Computed values

compound, symmetry, system, method, remark, result
InGaPSb (11-20) surface, R3m, d_slab = 6.4 Å, PBEsol, -, computed smallest direct gap 0.532 eV
LaNdH6, R-3m, "Sr atom occupying a Nd lattice site (Sr_Nd), 1 of 4 replaced", PET-OMat-S (machine-learned potential), -, energy of substitution 0.81 eV
moly disilicide, -, "film, in (001) orientation,, approx. thickness 8 Å, Al instead of the outermost Si", rev-vdW-DF2, -, work function φ 3.59 eV
ordered Al0.25Ga0.75N, Pm-3m, -, MACE-MPA-0 (machine-learned potential), -, ΔE_mix vs. Fm-3m AlN and Fm-3m GaN 35.34 meV atom⁻¹
ZrTiSe4, P2/m, "sheet, 3 layers", PBE+D3(BJ), -, energy of cleavage 0.55 J/m^2
GeSb2Se4, -, "neutral Se vacancy defect (Vac_Se) (site 3 of 4) in a sheet, 28-atom host supercell", LDA, doubtful, work function φ 4.83 eV
ZrTaC2, R-3m, "(10-10) surface, 5.6 Å film", LDA, doubtful: it includes the strain energy of another functional's geometry, surface formation energy 3.99 J/m^2
beta-GaAlO3 (0 0 1) surface, -, d_slab = 11.1 Å, SevenNet-0 (machine-learned potential), -, surface formation energy 1.08 J/m^2